First-principles data

CrRuIr2 [P4/mmm], on the lattice of NbRuIr2 by PBEsol -> net magnetic moment μ 0.22 μB per atom
Pt3Ni [P4/mmm] by HSE06 -> net magnetic moment μ 0.50 μB per atom
MnGa₂PO₈ [#65] by TM -> net magnetic moment μ 0.19 μB per atom
YCo₂P₂ [#129] by PBEsol -> net magnetic moment μ 0.07 μB per atom
Co₄AgAl₅ [#123] by PBEsol+SOC -> net magnetic moment μ 0.00 μB per atom
ZnNi₂Br₆ [#162], at the lattice parameters of CdNi₂Br₆ by HSE06 -> net magnetic moment μ 0.44 μB per atom
MnFe3Ga4 [P4/mmm], on the lattice of MnFe3Al4 by HSE06 -> net magnetic moment μ 1.39 μB per atom
CrRh12Zn3 [P4/mmm], on the lattice of CrPt12Zn3 by HSE06 -> net magnetic moment μ 0.10 μB per atom
CrMn2Pt [Fm-3m], on the lattice of CrMn2Co by rSCAN (remark: doubtful) -> net magnetic moment μ 1.43 μB per atom
Rb₂CuVCl₆ [#164] by PBEsol -> net magnetic moment μ 0.20 μB per atom
MnBr₂ [#12] by r2SCAN+rVV10 -> net magnetic moment μ 0.00 μB per atom
MnZn [#123], at the lattice parameters of MnAl by r2SCAN+SOC -> net magnetic moment μ 1.75 μB per atom
VZn5Ag2 [I4/mmm] by HSE06 -> net magnetic moment μ 0.19 μB per atom
Mn₃Pd₄In [#139], pressurized to 8 GPa by r2SCAN (remark: not the ground state; doubtful: it relaxed to a cell whose proportions differ from the given one's by over 8%) -> net magnetic moment μ 1.70 μB per atom
ordered Mg₀.₅Hg₀.₅MnTe₂ [#160] by HSE12s (remark: not the ground state) -> net magnetic moment μ 1.25 μB per atom
MnCo2Pt4Ni [P2/m] by PBEsol -> net magnetic moment μ 1.11 μB per atom